Simulation summary

## ZrPt2Se6 [C2/m], +2.4% isotropic strain within the (001) plane
HSE06+D3 results
computed smallest direct gap: 1.198 eV
harmonic average of the effective mass of holes over crystal directions: 0.469 m0

## C6F6 [P2_1/c]
HSE06+D3 results
computed electronic band gap: 4.70 eV
experiment: C6F6 (fluorographene): optical gap = 3.8 eV (298 K, sheets dispersed in acetone, band-to-band emission peak, photoluminescence)

## BaIn4Bi2 [C2/m]
DFT (PBEsol) results
volume: 30.0 Å³/atom

## NbSnPt2S8 [C2/m]
HSE06 hybrid DFT results
remark: doubtful: it includes the strain energy of another functional's geometry
formation energy per atom: -0.56 eV/atom